First-principles data

GAM gives CaPdAl2Ge in I4mm a calculated VBM–CBM gap of 0.00 eV.